Relaxed structures from a DFT study of Al on C's site at the 90° Shockley partial in C (Fd-3m)

They can include metastable forms and reference structures, such as a clean host or a free molecule. Learned potentials proposed many of the starting structures, and made any amorphous part.

The defect in the dipole's cell (AlC575, charge -1), relaxed in r2SCAN:
576
Lattice="12.3639 -12.4029 0.0097 13.8274 12.4029 -0.0127 0 0 10.0687" pbc="T T T"
C 12.927 -10.568 0.017
C 14.337 -10.036 0.017
C 9.919 -8.522 0.015
C 14.278 -8.492 0.012
C 11.366 -7.99 0.013
C 15.701 -7.96 0.009
C 6.922 -6.457 0.012
C 11.342 -6.438 0.01
C 15.689 -6.435 0.007
C 8.396 -5.923 0.004
C 12.8 -5.924 0.009
C 12.819 -4.38 0.008
C 17.147 -4.412 0.007
C 14.285 -3.874 0.006
C 18.594 -3.928 0.019
C 5.4 -3.841 0.005
C 9.897 -3.841 0.005
C 18.632 -2.402 0.029
C 22.83 -2.428 0.004
C 9.959 -2.287 0.008
C 14.353 -2.332 0.004
C 2.358 -1.811 0.016
C 11.475 -1.79 0.007
C 2.195 -0.245 0.033
C 11.625 -0.245 0.017
C 0.708 0.265 0.017
C 4.979 0.319 0.046
C 13.109 0.257 0.004
C 13.241 1.805 0.01
C 22.423 1.766 0.023
C 4.833 1.894 0.007
C 8.995 1.929 0.018
C 14.721 2.31 0.007
C 23.836 2.329 0.018
C 10.428 2.376 0.006
C 19.278 3.822 0.01
C 10.484 3.901 0.005
C 14.811 3.858 0.003
C 11.931 4.394 0.003
C 16.3 4.363 -0.001
C 20.763 4.354 0.005
C 7.638 5.946 -0.002
C 11.955 5.925 0.003
C 16.316 5.926 0.002
C 9.08 6.434 0.011
C 13.4 6.44 0.001
C 17.783 6.465 0.01
C 9.077 7.942 0.025
C 13.383 7.981 -0.001
C 17.763 8.022 0.004
C 10.504 8.458 0
C 14.82 8.507 -0.001
C 14.756 10.053 -0.001
C 11.859 10.539 -0.007
C 20.078 -1.95 0.127
C 19.297 2.215 0.057
C 8.774 0.447 0.174
C 20.416 -0.484 0.431
C 7.271 0.459 0.843
C 21.906 -0.456 1.102
C 6.945 1.945 1.139
C 7.662 -3.811 1.234
C 7.673 -2.231 1.203
C 9.262 -1.739 1.249
C 18.097 -0.324 1.229
C 15.292 0.238 1.239
C 8.325 2.475 1.248
C 5.481 4.459 1.231
C 10.768 -10.586 1.276
C 12.185 -10.051 1.277
C 12.112 -8.503 1.271
C 16.425 -8.469 1.261
C 9.153 -8.024 1.271
C 13.546 -7.98 1.27
C 9.132 -6.448 1.265
C 13.526 -6.439 1.268
C 17.842 -6.44 1.255
C 19.285 -5.958 1.266
C 6.18 -5.935 1.269
C 10.604 -5.924 1.268
C 14.971 -5.925 1.266
C 19.292 -4.46 1.278
C 10.619 -4.364 1.267
C 14.992 -4.391 1.265
C 6.169 -4.343 1.259
C 20.724 -3.977 1.317
C 12.103 -3.86 1.267
C 16.444 -3.895 1.264
C 16.504 -2.358 1.261
C 3.127 -2.316 1.277
C 12.17 -2.314 1.268
C 22.122 -1.953 1.267
C 17.955 -1.884 1.269
C 4.588 -1.757 1.283
C 13.66 -1.809 1.262
C 13.795 -0.265 1.255
C 4.435 -0.197 1.344
C 9.514 -0.19 1.312
C 24.747 0.243 1.252
C 2.891 0.295 1.305
C 10.97 0.282 1.283
C 11.096 1.831 1.27
C 15.441 1.782 1.253
C 2.714 1.857 1.269
C 21.559 2.223 1.276
C 12.558 2.328 1.267
C 16.976 2.273 1.251
C 4.101 2.405 1.259
C 17.033 3.833 1.254
C 21.501 3.82 1.262
C 12.633 3.871 1.263
C 8.345 3.96 1.258
C 18.533 4.339 1.268
C 9.784 4.424 1.263
C 14.101 4.379 1.261
C 9.8 5.934 1.268
C 14.124 5.925 1.26
C 18.532 5.93 1.263
C 11.237 6.438 1.263
C 15.584 6.442 1.259
C 11.225 7.963 1.263
C 15.564 7.997 1.259
C 12.649 8.491 1.258
C 17.018 8.536 1.26
C 12.592 10.031 1.254
C 14.003 10.567 1.256
C 13.857 12.137 1.257
C 20.723 -2.486 1.357
C 19.9 1.695 1.352
C 19.554 0.148 1.47
C 7.369 -0.157 2.317
C 22.499 0.195 2.446
C 6.205 2.471 2.435
C 12.934 -10.567 2.533
C 14.341 -10.034 2.535
C 9.912 -8.526 2.527
C 14.279 -8.493 2.529
C 11.364 -7.994 2.528
C 15.702 -7.967 2.525
C 6.919 -6.462 2.526
C 11.341 -6.441 2.526
C 15.688 -6.442 2.524
C 8.393 -5.922 2.52
C 12.8 -5.925 2.526
C 17.124 -5.939 2.518
C 12.82 -4.381 2.524
C 17.138 -4.429 2.523
C 8.396 -4.337 2.511
C 18.576 -3.965 2.528
C 14.285 -3.874 2.523
C 5.432 -3.814 2.523
C 9.891 -3.835 2.525
C 18.595 -2.481 2.537
C 22.829 -2.411 2.53
C 9.943 -2.277 2.53
C 14.353 -2.332 2.52
C 5.389 -2.217 2.515
C 2.35 -1.812 2.529
C 11.47 -1.786 2.531
C 15.818 -1.835 2.516
C 7.019 -1.696 2.45
C 15.944 -0.286 2.501
C 24.041 -0.295 2.485
C 2.189 -0.244 2.539
C 11.62 -0.244 2.545
C 17.405 0.185 2.472
C 0.714 0.265 2.523
C 13.116 0.26 2.529
C 17.656 1.736 2.533
C 13.252 1.804 2.522
C 22.351 1.763 2.504
C 4.808 1.943 2.526
C 8.963 1.879 2.517
C 14.745 2.31 2.516
C 23.81 2.32 2.512
C 10.411 2.353 2.524
C 19.265 3.815 2.547
C 10.475 3.89 2.521
C 14.818 3.858 2.516
C 6.202 3.966 2.472
C 20.76 4.349 2.523
C 11.927 4.388 2.52
C 16.306 4.363 2.516
C 7.631 4.454 2.509
C 11.952 5.922 2.52
C 16.321 5.925 2.516
C 7.639 5.952 2.521
C 9.083 6.433 2.532
C 13.398 6.438 2.518
C 17.796 6.453 2.518
C 9.081 7.935 2.547
C 13.381 7.98 2.516
C 17.777 8.031 2.514
C 10.502 8.463 2.527
C 14.818 8.505 2.515
C 14.752 10.051 2.514
C 11.852 10.544 2.51
C 19.978 -1.954 2.648
C 8.82 0.318 2.553
C 19.257 2.229 2.578
C 5.028 0.447 2.698
C 19.65 -0.467 2.939
C 6.519 0.455 3.376
C 18.145 -0.453 3.611
C 21.947 -0.32 3.739
C 6.848 1.934 3.671
C 10.753 -10.588 3.782
C 12.179 -10.053 3.787
C 12.109 -8.505 3.787
C 16.424 -8.464 3.789
C 9.162 -8.008 3.785
C 13.544 -7.982 3.787
C 9.138 -6.441 3.781
C 13.525 -6.441 3.785
C 17.844 -6.439 3.775
C 19.285 -5.951 3.788
C 6.179 -5.935 3.784
C 10.607 -5.921 3.783
C 14.969 -5.928 3.783
C 10.621 -4.364 3.782
C 14.989 -4.398 3.782
C 19.292 -4.449 3.797
C 6.169 -4.346 3.778
C 20.728 -3.963 3.819
C 12.105 -3.86 3.782
C 16.436 -3.905 3.78
C 7.658 -3.812 3.768
C 16.49 -2.381 3.778
C 3.117 -2.325 3.78
C 12.174 -2.315 3.783
C 7.666 -2.228 3.751
C 17.924 -1.935 3.767
C 22.093 -1.898 3.78
C 4.556 -1.759 3.778
C 13.664 -1.809 3.779
C 9.223 -1.74 3.808
C 13.799 -0.264 3.78
C 4.286 -0.19 3.841
C 15.286 0.24 3.766
C 24.737 0.245 3.755
C 2.841 0.289 3.807
C 10.92 0.288 3.816
C 20.127 1.728 3.817
C 11.087 1.831 3.786
C 15.436 1.786 3.776
C 2.71 1.86 3.787
C 12.556 2.326 3.777
C 16.962 2.283 3.776
C 21.594 2.292 3.782
C 4.101 2.42 3.787
C 8.289 2.394 3.759
C 17.028 3.84 3.779
C 8.328 3.923 3.768
C 12.633 3.87 3.777
C 21.529 3.85 3.778
C 9.774 4.406 3.779
C 14.101 4.378 3.775
C 18.527 4.353 3.789
C 5.484 4.455 3.752
C 9.794 5.924 3.785
C 14.124 5.924 3.775
C 18.53 5.934 3.777
C 11.235 6.431 3.779
C 15.584 6.44 3.774
C 11.225 7.956 3.778
C 15.563 7.994 3.772
C 12.649 8.49 3.774
C 17.014 8.53 3.77
C 12.592 10.034 3.77
C 14.005 10.568 3.771
C 13.859 12.138 3.762
C 20.718 -2.461 3.852
C 9.368 -0.194 3.857
C 20.497 0.172 3.976
C 6.427 -0.176 4.83
C 9.915 -8.522 5.045
C 14.278 -8.492 5.047
C 11.364 -7.991 5.046
C 15.701 -7.96 5.043
C 6.922 -6.456 5.043
C 11.341 -6.439 5.043
C 15.689 -6.435 5.042
C 8.395 -5.923 5.036
C 12.799 -5.925 5.043
C 17.129 -5.93 5.036
C 12.819 -4.38 5.042
C 17.147 -4.412 5.041
C 8.402 -4.345 5.026
C 14.285 -3.874 5.04
C 5.4 -3.841 5.035
C 9.897 -3.841 5.039
C 22.826 -2.423 5.035
C 5.341 -2.288 5.027
C 9.959 -2.287 5.041
C 14.353 -2.332 5.038
C 2.358 -1.811 5.05
C 11.475 -1.79 5.04
C 15.825 -1.837 5.03
C 6.796 -1.721 4.962
C 15.989 -0.295 4.999
C 24.087 -0.29 5.015
C 11.625 -0.245 5.049
C 17.547 0.188 4.961
C 22.642 0.191 4.979
C 13.108 0.258 5.034
C 17.693 1.731 5.009
C 13.241 1.805 5.032
C 22.399 1.764 5.029
C 4.833 1.894 5.042
C 19.293 2.221 5.029
C 14.722 2.31 5.026
C 23.822 2.329 5.03
C 10.427 2.376 5.04
C 6.206 2.451 4.968
C 19.273 3.825 5.043
C 10.484 3.901 5.039
C 14.811 3.858 5.033
C 6.197 3.956 5.001
C 7.631 4.444 5.024
C 11.931 4.394 5.036
C 16.301 4.363 5.037
C 20.759 4.356 5.036
C 7.638 5.946 5.033
C 11.955 5.925 5.037
C 16.317 5.925 5.033
C 9.08 6.435 5.046
C 13.4 6.44 5.034
C 17.784 6.463 5.029
C 13.382 7.981 5.033
C 17.763 8.02 5.026
C 10.502 8.46 5.033
C 14.82 8.507 5.032
C 14.755 10.054 5.033
C 11.855 10.541 5.025
C 12.926 -10.568 5.051
C 14.337 -10.036 5.052
C 18.593 -3.928 5.053
C 18.632 -2.401 5.061
C 20.077 -1.947 5.145
C 2.194 -0.245 5.067
C 0.706 0.265 5.051
C 4.979 0.319 5.081
C 8.995 1.929 5.052
C 9.076 7.943 5.06
C 8.774 0.448 5.208
C 20.403 -0.473 5.437
C 7.272 0.459 5.877
C 21.895 -0.451 6.123
C 7.675 -2.229 6.237
C 20.052 1.662 6.194
C 6.945 1.945 6.173
C 10.754 -10.588 6.303
C 12.177 -10.052 6.307
C 12.108 -8.505 6.305
C 16.425 -8.469 6.296
C 9.147 -8.024 6.303
C 13.544 -7.982 6.304
C 9.132 -6.444 6.299
C 13.525 -6.44 6.302
C 17.842 -6.439 6.289
C 19.285 -5.956 6.3
C 6.182 -5.924 6.3
C 10.604 -5.924 6.301
C 14.97 -5.926 6.3
C 19.291 -4.457 6.312
C 10.619 -4.364 6.3
C 14.991 -4.393 6.299
C 6.171 -4.339 6.291
C 20.722 -3.97 6.35
C 12.102 -3.861 6.301
C 16.444 -3.896 6.297
C 7.664 -3.807 6.267
C 16.502 -2.361 6.294
C 3.127 -2.317 6.309
C 12.169 -2.315 6.301
C 17.956 -1.883 6.302
C 22.117 -1.946 6.296
C 4.588 -1.758 6.317
C 13.656 -1.812 6.295
C 9.263 -1.738 6.283
C 13.789 -0.267 6.285
C 18.092 -0.323 6.267
C 9.514 -0.189 6.345
C 15.278 0.232 6.267
C 24.738 0.244 6.283
C 2.891 0.294 6.339
C 10.971 0.282 6.316
C 11.098 1.831 6.302
C 15.414 1.784 6.266
C 2.713 1.857 6.303
C 21.554 2.202 6.271
C 12.559 2.328 6.297
C 16.921 2.257 6.278
C 4.101 2.405 6.294
C 8.325 2.475 6.283
C 17.026 3.835 6.295
C 21.496 3.827 6.291
C 12.633 3.87 6.295
C 8.346 3.96 6.293
C 9.784 4.425 6.297
C 14.099 4.379 6.293
C 18.53 4.389 6.3
C 5.481 4.459 6.265
C 9.8 5.935 6.302
C 14.124 5.925 6.293
C 18.521 5.953 6.277
C 11.237 6.439 6.296
C 15.584 6.443 6.292
C 11.224 7.964 6.296
C 15.564 7.997 6.291
C 12.648 8.492 6.292
C 17.018 8.534 6.291
C 12.59 10.032 6.287
C 14.001 10.567 6.289
C 13.852 12.137 6.29
C 20.719 -2.475 6.387
C 4.435 -0.197 6.378
C 19.566 0.159 6.486
C 7.369 -0.157 7.351
C 8.403 -4.329 7.545
C 5.389 -2.216 7.549
C 15.8 -1.85 7.549
C 7.02 -1.695 7.485
C 15.914 -0.321 7.532
C 24.036 -0.297 7.519
C 17.342 0.15 7.502
C 22.489 0.191 7.485
C 22.347 1.752 7.539
C 14.731 2.31 7.549
C 23.801 2.316 7.543
C 6.205 2.471 7.47
C 6.202 3.967 7.507
C 16.3 4.366 7.55
C 7.632 4.454 7.543
C 16.319 5.929 7.55
C 17.775 8.034 7.548
C 14.818 8.505 7.549
C 14.752 10.051 7.548
C 11.851 10.544 7.543
C 12.928 -10.568 7.566
C 14.338 -10.034 7.568
C 9.905 -8.529 7.561
C 14.277 -8.493 7.563
C 11.359 -7.996 7.561
C 15.701 -7.968 7.559
C 6.941 -6.435 7.561
C 11.338 -6.443 7.56
C 15.687 -6.442 7.558
C 8.4 -5.904 7.555
C 12.797 -5.928 7.56
C 17.124 -5.938 7.552
C 12.817 -4.384 7.559
C 17.137 -4.428 7.557
C 18.576 -3.962 7.563
C 14.28 -3.879 7.557
C 5.432 -3.813 7.557
C 9.894 -3.83 7.56
C 18.595 -2.477 7.573
C 22.827 -2.409 7.563
C 9.945 -2.275 7.564
C 14.345 -2.342 7.554
C 2.35 -1.814 7.563
C 11.47 -1.785 7.565
C 2.188 -0.244 7.573
C 11.62 -0.243 7.579
C 0.711 0.265 7.556
C 8.821 0.318 7.587
C 13.113 0.259 7.563
C 17.456 1.649 7.552
C 13.248 1.805 7.555
C 4.808 1.943 7.56
C 8.964 1.879 7.551
C 10.413 2.353 7.558
C 10.476 3.89 7.556
C 14.812 3.858 7.55
C 19.269 4.017 7.575
C 11.928 4.388 7.554
C 20.761 4.397 7.557
C 11.952 5.922 7.554
C 7.639 5.953 7.555
C 9.082 6.435 7.566
C 13.398 6.438 7.552
C 17.791 6.464 7.552
C 9.079 7.94 7.581
C 13.381 7.98 7.55
C 10.501 8.465 7.559
C 19.975 -1.944 7.686
C 5.028 0.447 7.732
Al 19.217 2.19 7.682
C 19.653 -0.452 8
C 6.519 0.455 8.41
C 18.131 -0.449 8.646
C 6.848 1.934 8.705
C 10.749 -10.591 8.819
C 12.175 -10.054 8.822
C 12.107 -8.506 8.821
C 16.423 -8.464 8.822
C 9.16 -8.009 8.822
C 13.543 -7.983 8.821
C 9.139 -6.439 8.816
C 13.524 -6.442 8.819
C 17.844 -6.439 8.809
C 6.181 -5.924 8.823
C 10.607 -5.921 8.818
C 14.968 -5.929 8.817
C 19.285 -5.95 8.822
C 10.622 -4.363 8.817
C 14.988 -4.399 8.817
C 19.292 -4.448 8.831
C 6.171 -4.342 8.815
C 12.104 -3.861 8.817
C 16.435 -3.906 8.815
C 7.66 -3.808 8.804
C 16.486 -2.383 8.814
C 3.118 -2.326 8.816
C 12.173 -2.316 8.818
C 7.667 -2.226 8.786
C 17.923 -1.933 8.804
C 22.099 -1.903 8.82
C 4.556 -1.759 8.813
C 13.659 -1.812 8.815
C 9.225 -1.738 8.843
C 13.793 -0.266 8.818
C 21.959 -0.338 8.792
C 15.272 0.232 8.804
C 24.736 0.243 8.79
C 2.841 0.288 8.841
C 11.089 1.831 8.822
C 15.405 1.787 8.828
C 2.709 1.86 8.821
C 12.558 2.326 8.815
C 16.901 2.266 8.81
C 4.1 2.42 8.821
C 8.29 2.394 8.793
C 17.018 3.843 8.807
C 21.529 3.85 8.819
C 8.328 3.923 8.802
C 12.633 3.87 8.813
C 9.775 4.407 8.813
C 14.1 4.378 8.811
C 18.524 4.405 8.825
C 5.484 4.455 8.786
C 9.794 5.925 8.819
C 14.124 5.924 8.81
C 18.518 5.96 8.834
C 11.235 6.431 8.813
C 15.583 6.441 8.81
C 11.225 7.957 8.812
C 15.562 7.994 8.808
C 12.649 8.49 8.808
C 17.013 8.529 8.808
C 12.593 10.033 8.805
C 14.005 10.567 8.805
C 13.859 12.137 8.796
C 20.727 -3.961 8.855
C 20.719 -2.456 8.891
C 4.286 -0.19 8.875
C 9.369 -0.193 8.892
C 10.922 0.288 8.852
C 21.632 2.275 8.864
C 20.531 0.139 9.083
C 20.282 1.629 9.054
C 6.427 -0.176 9.865
C 6.796 -1.721 9.997
C 15.987 -0.295 10.036
C 17.541 0.188 9.994
C 22.655 0.184 10.026
C 17.682 1.729 10.039
C 6.206 2.451 10.002
C 6.197 3.956 10.035
C 17.129 -5.93 10.07
C 8.402 -4.345 10.062
C 5.341 -2.288 10.063
C 15.824 -1.837 10.066
C 24.094 -0.292 10.054
C 7.631 4.444 10.058
